First-principles data

Crystal; Symmetry; Case; Functional; Remark; Result
GaBAs2; P3m1, No. 156; -; revTPSS; -; mean density of states in a window of roughly ±0.4 eV centred on E_F 0.070 states/eV per atom
Hf2ZrC3; P-3m1; P substituting for C (next to 3 Hf and 3 Zr), 1 in 12; DFT-PBEsol; -; mean density of states in a window of roughly ±0.4 eV centred on E_F 0.171 states/eV per atom
Ti3S5Se; -; neutral sulfur vacancy (VS) (site 2 of 5) in a sheet, periodic cell with 27 atoms; DFT-PBEsol; -; mean density of states in a window of roughly ±0.4 eV centred on E_F 0.353 states/eV per atom
Pt3Fe; P4/mmm, No. 123; manganese substituting for platinum (MnPt) (site 1 of 2), substituted fraction x = 1/24; DFT-PBE; -; "mean density of states in a window of roughly ±0.4 eV centred on E_F 0.936 states/eV per atom; degree of spin polarisation around E_F 3.21 %; net spin magnetisation per cell 4.406 μ_B; largest local magnetic moment (spin contribution) 3.566 μ_B"
TaNb2N3; P21/m, No. 11; fluorine substituting for nitrogen (FN) (next to 3 Nb and 3 Ta), doped with 8.33% fluorine; DFT-PBEsol; -; mean density of states in a window of roughly ±0.4 eV centred on E_F 0.410 states/eV per atom
Si2GeSn; R3m, No. 160; bismuth substituting for tin (BiSn), substituted fraction x = 1/7; DFT-PBE; doubtful; mean density of states in a window of roughly ±0.4 eV centred on E_F 0.182 states/eV per atom
Ta2Nb2CN3; P3m1; neutral N-on-C antisite, 32-atom cell; DFT-PBEsol; -; mean density of states in a window of roughly ±0.4 eV centred on E_F 0.275 states/eV per atom
CuIn2Al3O8; P1, No. 1; tin substituting for indium (SnIn) (site 2 of 2), substituted fraction x = 1/4; RPBE; -; mean density of states in a window of roughly ±0.4 eV centred on E_F 0.051 states/eV per atom
NiRuSi4; P4/mmm, No. 123; -; BLYP; -; mean density of states in a window of roughly ±0.4 eV centred on E_F 0.349 states/eV per atom
ZrNbN2; P-3m1, No. 164; carbon substituting for nitrogen (CN) (next to 6 Nb), substituted fraction x = 1/16; DFT-PBE; -; mean density of states in a window of roughly ±0.4 eV centred on E_F 0.333 states/eV per atom
SnGeBi2Sb2Te8; C2/m, No. 12; -; DFT (LDA); -; mean density of states in a window of roughly ±0.4 eV centred on E_F 0.442 states/eV per atom
Ta3VZr4C4N4; P3m1, No. 156; molybdenum substituting for tantalum (Mo_Ta), substituted fraction x = 1/6; DFT-r2SCAN; -; mean density of states in a window of roughly ±0.4 eV centred on E_F 0.558 states/eV per atom
HfTiSi4; F222; Zr substituting for Hf, 1 in 6; DFT-PBEsol; -; mean density of states in a window of roughly ±0.4 eV centred on E_F 0.339 states/eV per atom
SnSi5Ge2C4; Pm, No. 6; -; DFT-PBE; -; "mean density of states in a window of roughly ±0.4 eV centred on E_F 0.203 states/eV per atom; ΔE_mix vs. Pm SnSi5Ge6 and Pm SnSi5C6 367.4 meV atom⁻¹"
HfTi3N4; R-3m, No. 166; -; DFT-r2SCAN; doubtful: the average over energy may be far from the value at the Fermi level itself, and can even change the other way; mean density of states in a window of roughly ±0.4 eV centred on E_F 0.387 states/eV per atom
NbSiAs; P4/nmm, No. 129; neutral niobium vacancy (VNb), periodic cell with 24 atoms; LAK; -; mean density of states in a window of roughly ±0.4 eV centred on E_F 0.240 states/eV per atom
Sr2HfRuO6; I4/m, No. 87; neutral strontium vacancy (VSr), periodic cell with 30 atoms; MS2; doubtful; "mean density of states in a window of roughly ±0.4 eV centred on E_F 0.141 states/eV per atom; net spin magnetisation per cell 8 μ_B; largest local magnetic moment (spin contribution) 1.782 μ_B"
MgZrInC; P-6m2, No. 187; neutral magnesium-on-indium antisite (MgIn) (next to 6 In and 6 Zr), periodic cell with 32 atoms; rev-vdW-DF2; -; mean density of states in a window of roughly ±0.4 eV centred on E_F 0.342 states/eV per atom
Ta2Nb4C3; C2/m, No. 12; neutral tantalum-on-niobium antisite (TaNb) (site 1 of 2), periodic cell with 27 atoms; DFT-r2SCAN; -; mean density of states in a window of roughly ±0.4 eV centred on E_F 0.322 states/eV per atom
Pd4Si3Ge; Pm; -; AM05; -; mean density of states in a window of roughly ±0.4 eV centred on E_F 0.264 states/eV per atom
Nb5Te4; I4/m; neutral C interstitial, 27-atom cell; DFT (LDA); -; mean density of states in a window of roughly ±0.4 eV centred on E_F 0.621 states/eV per atom
TaW3S7Se; P3m1, No. 156; -; optB88-vdW; -; mean density of states in a window of roughly ±0.4 eV centred on E_F 0.179 states/eV per atom
LiIr3; Imm2, No. 44; palladium substituting for iridium (PdIr) (next to 8 Ir and 4 Li), doped with 6.67% palladium; DFT-PBEsol; -; mean density of states in a window of roughly ±0.4 eV centred on E_F 0.660 states/eV per atom
cubic Laves phase ZrCo2; -; -; LDA (VWN); -; mean density of states in a window of roughly ±0.4 eV centred on E_F 1.268 states/eV per atom
MnB2; P6/mmm; Cr substituting for Mn, 1 in 8; revTPSS; -; "mean density of states in a window of roughly ±0.4 eV centred on E_F 0.250 states/eV per atom; degree of spin polarisation around E_F -13.54 %; net spin magnetisation per cell 0.350 μ_B; largest local magnetic moment (spin contribution) 2.356 μ_B"
TiMoCN; P3m1, No. 156; boron substituting for carbon (BC) (site 2 of 2), substituted fraction x = 1/8; DFT-r2SCAN; -; mean density of states in a window of roughly ±0.4 eV centred on E_F 0.489 states/eV per atom
Li2FeTe2; P-4m2, No. 115; -; revTPSS; "not the ground state; doubtful"; "mean density of states in a window of roughly ±0.4 eV centred on E_F 0.575 states/eV per atom; degree of spin polarisation around E_F -84.63 %"
4H-metallic silver; -; substitutional platinum dopant (PtAg) (site 2 of 2), substituted fraction x = 1/36; DFT-PBEsol; doubtful; mean density of states in a window of roughly ±0.4 eV centred on E_F 0.297 states/eV per atom
moly disilicide; Fmmm, No. 69; niobium substituting for molybdenum (NbMo), doped at 1 in 9, biaxially strained by +0.75% in the (110) plane; DFT (LDA); -; mean density of states in a window of roughly ±0.4 eV centred on E_F 0.184 states/eV per atom
Hf4ZrN5; I4/mmm, No. 139; tin substituting for hafnium (SnHf) (site 2 of 2), doped with 12.5% tin; DFT-r2SCAN; -; mean density of states in a window of roughly ±0.4 eV centred on E_F 0.301 states/eV per atom
Cu7Zn; P2/m; neutral Zn vacancy, 32-atom cell; r²SCAN+rVV10; -; mean density of states in a window of roughly ±0.4 eV centred on E_F 0.298 states/eV per atom
ThGaSi; I-4m2; neutral Th vacancy (next to 4 Ga and 8 Si), 30-atom cell; DFT-r2SCAN; -; mean density of states in a window of roughly ±0.4 eV centred on E_F 0.556 states/eV per atom